First-principles data

compound & space group & system & method & remark & N(E) within ~0.2 eV of E$_{F}$ [states/eV per atom] & degree of spin polarisation around E$_{F}$ [%] & maximum site-projected spin moment [μB] \\
\hline
Sc2MnAuC & P4/mmm & at 4 GPa & MS-PBEl & not the ground state & 0.449 & 8.93 & 3.296 \\